First-principles data

1. Ta-N scission by H3PO4 at an oxidized Ta nitride surface (aqueous, cluster model TaO(OH)2-NHTaO(OH)2), 1 M etchant, 3 more waters treated explicitly, bond from the metal to the incoming group forms first: ωB97M-V/SMD//B3LYP-D4 (remark: this method missed its lab check; includes the metal's uptake of water; the metal may hold too few waters; forms with a further bridge, which can be much lower, were left out) ΔE_el(INT1, bond intact, new non-aqua ligand on the metal) vs. separated reactants -232.0 kJ/mol, second-transition-state electronic energy ΔE measured from the isolated reactants (Ta–O bond making) -209.0 kJ/mol, electronic energy change from separated reactants to the second intermediate, in which the metal has gained a ligand other than water and the bond is still intact -242.5 kJ/mol, E_el(product complex) − E_el(separated reactants) -272.4 kJ/mol